DFT results

Calculations on an isolated TiO2(110) slab of 4 cation planes built from the α-PbO2-like Pbcn phase (indexed with a = 4.5 Å, b = 5.5 Å, c = 4.9 Å, coverage of 2 H2O per 35 Å² on each surface) with r2SCAN+rVV10 (remark: not checked against measurements; sensitive to the arrangement of H; the k-mesh can miss a band edge) yield an average ionization potential of the two surfaces of 7.95 eV, an electron affinity χ (two-surface average) of 4.71 eV and a calculated electronic band gap (counting any surface states) of 3.24 eV.

Calculations on a S-for-C substitution adjacent to an O interstitial defect in 4H-SiC (lowest formation energy configuration for each q) with DD-r2SCAN (remark: not checked against measurements) yield a lowest principal value of the force dipole tensor at defect charge q = 0 (positive when it dilates the crystal) of 24.3 eV, a second-largest principal component of the elastic dipole tensor for charge state 0 (positive if the defect expands the lattice) of 25.6 eV and a maximum eigenvalue of the elastic dipole tensor P_ij for q = 0 (positive = expansive) of 29.1 eV.

Calculations on Cl loss from SiCl4* to form SiCl3* and Cl* on the Si-terminated (112) facet of tetragonal-phase WSi2 already carrying 14.5 Si adatoms per nm² (surface cell area 1.24 nm²) with harmonic transition-state theory on rev-vdW-DF2 (remark: this method missed its lab check on clean surfaces' barriers; the search may have missed a lower arrangement of the layer; the saddle is mainly another motion than the bond's breaking) yield a log10 of the reactive sticking coefficient at 300 °C of -3.8.

Calculations on an O atom (bonded to 1 In, 2 Ga and 1 Zn; 2.70 Å from the defect) at an O vacancy holding two H (charge 0; as two H on metals; the missing O was bonded to 1 Ga and 3 Zn; nearest metals Zn at 1.7 Å, Zn at 2.0 Å, Ga at 2.3 Å, Zn at 2.9 Å and Ga at 3.2 Å) in amorphous phase of In-Ga-Zn-O with 1:3:2 cation stoichiometry with r2SCAN (remark: such values missed their lab check; a learned potential made the glass) yield a NQCC C_Q for ¹⁷O of 2.72 MHz and an asymmetry η_Q of the quadrupole coupling tensor of 0.49.